- thermal ALD of Rh on Rh(111) from RhH(CO)4, then CH3OH, doses: 10 Pa for 2 s then 100 Pa for 10 s, with 5 s purges: a mean-field microkinetic model on RPBE//rev-vdW-DF2 (worse than guessing on published processes) (remark: this model missed its lab check; the model has no sink for the precursor's carbon, so any that stays limits growth; unlimited, CVD-like growth from an endless supply of gas) net per-cycle Rh growth at 100 °C 3200 atoms/nm², net per-cycle Rh growth at 200 °C 160000 atoms/nm², net per-cycle Rh growth at 300 °C 150000 atoms/nm², net per-cycle Rh growth at 400 °C 140000 atoms/nm²